Computed values

r2SCAN meta-GGA run on B2 NiMn in Pm-3m, +3% uniaxial strain along [001] (remark: without LO-TO splitting) finished: top optical phonon = 264 cm⁻¹
r2SCAN meta-GGA run on L12 CrPt₃ in Pm3̄m, +2.25% (110) biaxial strain finished: density = 17.40 g/cm³, mean distance to the nearest neighbour = 2.709 Å, shortest distance from Pt to its first shell of neighbours = 2.709 Å, longest distance from Pt to its first shell of neighbours = 2.817 Å, strain normal to the (110) plane = -1.666 %